Computed values

When Zr$_2$NbB$_6$ (zirconium niobium boride) [P6/mmm, #191] is calculated with DFT-r2SCAN, the ε$_2$^inter(0.5 eV) is 32, the ε$_2$^inter(0.75 eV) is 28, the ε$_2$^inter(1 eV) is 21, the ε$_2$^inter(1.25 eV) is 18, the ε$_2$^inter(1.5 eV) is 13 and the ε$_2$^inter(2 eV) is 15.

When Au5Zn [C2/m] is calculated with DFT-r2SCAN, the electronic density of states N(E$_F$) with SO coupling is 0.28 per eV per atom.

We ran DFT-r2SCAN on PdAu$_{14}$Ga intermetallic [Amm2, #38] and found that its average volume of palladium atoms by Bader partitioning is 15.9 Å³, its average volume of gold atoms by Bader partitioning is 17.7 Å³ and its average volume of gallium atoms by Bader partitioning is 13.0 Å³.

We ran DFT-HSE06 on Sr$_2$LaTa$_3$O$_{11}$ (strontium lanthanum tantalum oxide) [Immm, #71] and found that its theoretical E$_g$ (direct) is 4.68 eV, its theoretical E$_g$ (with SOC) is 4.51 eV and its theoretical smallest direct gap including spin–orbit coupling (SOC) is 4.57 eV.

We ran r2SCAN+U shifted to the HSE06 gap on Fe$_5$O$_7$F$_3$ [Pmn2$_1$, #31] and found that its theoretical onset energy in excess of the band gap E$_g$ is 0.17 eV, its direct absorption onset at α = 10 μm⁻¹ is 1.65 eV, its direct optical absorption coefficient α at λ = 589 nm is 28 per μm and its limiting efficiency of a 0.5-micrometre-thick solar cell based on the direct absorption spectrum is 29.0 %.

We ran r2SCAN+rVV10 on Sn5TeS4 [C2/m] and found that its theoretical E$_{gap}$ is 0.00 eV.

We ran r2SCAN+rVV10 on C$_{12}$H$_{22}$Se$_2$Si$_2$ [P$\bar{1}$, #2] and found that its principal component of the electric field gradient at the silicon site is 6.56 ×10²¹ V/m², its quadrupole asymmetry parameter for silicon is 0.03, its principal component of the electric field gradient at the selenium site is -46.5 ×10²¹ V/m² and its quadrupole asymmetry parameter for selenium is 0.86.

We ran DFT-r2SCAN on BaTa$_2$F$_{12}$ (barium tantalum fluoride) [P1, #1] and found that its splitting of the top two valence bands is 0.02 eV.

When K$_2$Ni$_2$ZrS$_4$ (potassium nickel zirconium sulfide) [P$\bar{1}$, #2] is calculated with DFT-r2SCAN, the energy above hull (E$_{hull}$) is 23 meV per atom, the cohesive energy E$_c$ is 4.43 eV per atom and the crystal density is 3.78 g cm⁻³.

We ran DFT-r2SCAN on La$_2$NiGe$_2$ (lanthanum nickel germanide) [C2/m, #12] and found that its average volume per atom is 23.4 Å³/atom.

We ran r2SCAN shifted to the HSE06 gap with spin–orbit coupling on BiCuGe$_2$S$_6$ [C2/c, #15] and found that its n (λ = 589 nm, E at 47° to a) is 3.32, its b-axis refractive index at 589 nm is 3.43 and its n(589 nm) at 28° from c is 3.60.

When HfAlB$_4$ (hafnium aluminum boride) [P6/mmm, #191] is calculated with DFT-r2SCAN, the Hf 5d PDOS at E$_F$ (states/eV/Hf atom) is 0.61, the Al 3p PDOS at E$_F$ (states/eV/Al atom) is 0.037 and the B 2p PDOS at E$_F$ (states/eV/B atom) is 0.10.